First-principles data

O-deficient site (V_O) with added H close to the a-ZrO2/a-Al2O3 interface (distance from interface 1 into the amorphous ZrO2: 5.4 Å) was studied in r2SCAN meta-GGA (remark: one site in one model; the passivant doesn't stay bonded at the defect; includes a wider rearrangement of the stack; the same calculation in HSE06 missed its lab check), where its transition level above valence band of amorphous ZrO2 (+3/+1) equals 2.28 eV. O-vacancy defect near the interface of an amorphous ZrO2 film on amorphous SiO2 (3.0 Å from interface 2 in a-ZrO2, coordinated by 4 Zr) was studied in HSE06 hybrid DFT (remark: one site in one model; a metastable level; the glass itself may hold the carrier; this method missed its lab check), where its transition level above valence band of amorphous ZrO2 (+1/0) equals 4.39 eV, its transition level below conduction band of amorphous ZrO2 (+1/0) equals 0.67 eV, its transition level above valence band of amorphous SiO2 (+1/0) equals 4.90 eV and its transition level below conduction band of amorphous SiO2 (+1/0) equals 2.57 eV.